DFT results

Q: What does r2SCAN give for Ga2 Ir1 [Fm$\bar{3}$m]?
A: The K$_0$ is 154 GPa.

Q: What does PBEsol give for Ga2 P1 Zr6 [P$\bar{6}$2m]?
A: The K$_0$ is 127 GPa.

Task: estimate the PBEsol result for Ag1 Cu1 Rh1 Si1 [F$\bar{4}$3m].
Answer: K$_0$ 190 GPa

Task: estimate the r2SCAN result for Sc3 Se1 [Cmcm].
Answer: K$_0$ 73 GPa

Q: What does PBEsol give for CaCo3B2 [P6/mmm]?
A: The K$_0$ is 202 GPa.

Task: estimate the PBEsol result for Co1 Cu1 Ga2 Ir2 Ti2 [P$\bar{4}$m2].
Answer: K$_0$ 209 GPa

Q: What does PET-MAD-S 1.6 (machine-learned potential) give for Br2 Cd2 Cl4 K1 Rb1 [I4/mmm]?
A: The K$_0$ is 33 GPa.

Q: What does SevenNet-l3i5 (machine-learned potential) give for Al7P4Sb3 [R3]?
A: The K$_0$ is 62 GPa.